Simulation summary

We ran r²SCAN on Ba2 O6 Ru1 Sc1 in Fm-3m, no. 225 and found that its net magnetic moment μ is 0.00 μB per atom.
When Ca3 Ni1 Sr1 in Pm-3m, no. 221 is calculated with r²SCAN, the net magnetic moment μ is 0.07 μB per atom.